| crystal | symmetry | theory | result |
|---|---|---|---|
| cubic GaCu₆Ca₁₂ | Im3̄ | r²SCAN | interband contribution to ε_2 at 0.5 eV 112; interband contribution to ε_2 at 0.75 eV 60; interband contribution to ε_2 at 1 eV 26; interband contribution to ε_2 at 1.25 eV 14; interband contribution to ε_2 at 1.5 eV 15; interband contribution to ε_2 at 2 eV 12 |
| tetragonal Ni₂HfB₂ | I4/mmm | r²SCAN | lightness (L*) 80; CIELAB red-green coordinate a* 1; colour coordinate b* 10; chroma C* 10 |
| tetragonal SnIn₂Ni₉ | P4/mmm | r²SCAN | smallest nickel–nickel separation d_min 2.60 Å; nearest-neighbour bond length d(Ni–Sn) 2.60 Å; nearest-neighbour bond length d(Ni–In) 2.61 Å |
| hexagonal AuPdBa | P6̄m2 | r²SCAN | density of states at the Fermi level with spin-orbit coupling 0.35 per eV per atom |